Simulation summary

compound, symmetry, system, functional, remark, surface energy [J/m2]
Ni2Ag2In5Bi, P3m1, "(11-20) face, slab thickness = 4.5 Å", DFT-PBEsol, -, 0.63
Sr3Zn2Sn2, Immm, "(100) face, slab thickness = 11.4 Å", PET-OMat-S (machine-learned potential), -, 0.66
Sc3RhIn3Sn2, P-62m, "(10-10) face, slab thickness = 12.7 Å", DFT-HSE06, doubtful: it includes the strain energy of another functional's geometry, 0.82
Pb2O3, R-3, "(11-20) face, slab thickness = 5.8 Å", DFT-r2SCAN, -, 0.63
Pd5Se, C2/m, "(010) face, slab thickness = 10.8 Å", DFT (LDA), doubtful: it includes the strain energy of another functional's geometry, 1.52
La2PtPd, R-3m, "(11-20) face, slab thickness = 4.2 Å", HISS, doubtful: it includes the strain energy of another functional's geometry, 0.93
Ni5O8, C2/m, "(100) face, slab thickness = 4.5 Å", PET-OMat-S (machine-learned potential), not the ground state, 0.81
SrRhAuGa2, P4/nmm, "(110) face, slab thickness = 8.7 Å", PET-MAD-S 1.6 (machine-learned potential), -, 1.08
Ba2FeBiO6, Fm-3m, "(110) face, slab thickness = 11.7 Å", MACE-MPA-0 (machine-learned potential), not the ground state, 1.19
NaCNS, Pnma, "(110) face, slab thickness = 9.6 Å", DFT-HSE06, -, 0.21
YGa6, P4/nbm, "(101) surface, 4.6 Å film", HISS, doubtful: it includes the strain energy of another functional's geometry, 0.97
Ag6Al, R-3, "(0001) face, slab thickness = 11.6 Å", r2SCAN+SOC, doubtful: it includes the strain energy of another functional's geometry, 0.96
NaAlSe2, C2/c, "(010) surface, 8.8 Å film", DFT-PBEsol, -, 0.15
Y5Te, P4/mmm, "(110) face, slab thickness = 13.4 Å", DFT-r2SCAN, -, 0.88
ScRhCoIn, F-43m, "(110) surface, 6.6 Å film", DFT-r2SCAN, -, 1.71
Sc2RhZn, Fm-3m, "(110) face, slab thickness = 11.5 Å", r2SCAN+rVV10, -, 1.61
ScCr6Ge6, P6/mmm, "(10-11) face, slab thickness = 11.5 Å", DFT-r2SCAN, "doubtful: the cells may be in different spin or electronic states, so their differences needn't come from the stated change", 1.84
MgNi2As, Cmcm, "(010) surface, 9.6 Å film", PET-OMat-S (machine-learned potential), -, 1.13
Sr2PdIn2Sn4, I4/mmm, "(101) face, slab thickness = 11.4 Å", DFT-PBEsol, -, 0.60
PtNiCu6, C2/m, "(010) face, slab thickness = 9.1 Å", DFT-HSE06, doubtful: it includes the strain energy of another functional's geometry, 1.58
LaPtGe3, I4mm, "(100) face, slab thickness = 6.7 Å", WC, doubtful: it includes the strain energy of another functional's geometry, 0.94
Hf2ZrRhAu2Al3, Amm2, "(010) surface, 17.4 Å film", optB88-vdW, doubtful: it includes the strain energy of another functional's geometry, 2.06
ScSeS, C2/m, "(001) surface, 15.1 Å film", DFT-r2SCAN, -, 0.37
Hf3ZrN3, R3m, "(11-20) face, slab thickness = 4.8 Å", DFT-HSE06, doubtful: it includes the strain energy of another functional's geometry, 2.49
LaIr2Al2, P4/nmm, "(100) surface, 10.7 Å film", DFT-HSE06, doubtful: it includes the strain energy of another functional's geometry, 1.69
CoNi2Al2, R-3m, "(10-11) face, slab thickness = 9.1 Å", DFT-PBEsol, "doubtful: the cells may differ in a second way, such as a distortion that only some of them made, so their differences needn't come from the stated change", 1.87
Cu7Al3, C2/m, "(110) face, slab thickness = 7.1 Å", PET-OMat-S (machine-learned potential), "doubtful: the cells may differ in a second way, such as a distortion that only some of them made, so their differences needn't come from the stated change", 1.55
Ca4IrZn, C2/c, "(001) surface, 11.0 Å film", DFT (LDA), -, 1.13
BNbO4, F-43m, "(110) surface, 5.4 Å film", DFT (LDA), doubtful: it includes the strain energy of another functional's geometry, 2.24
CoCrP2, P21/m, "(001) face, slab thickness = 11.6 Å", N12, doubtful: it includes the strain energy of another functional's geometry, 2.25
YHOSe, P21/m, "(100) face, slab thickness = 15.4 Å", SevenNet-l3i5+D3(BJ) (machine-learned potential), -, 0.63
TiGa2, I41/amd, "(001) face, slab thickness = 18.1 Å", DFT-PBEsol, -, 1.46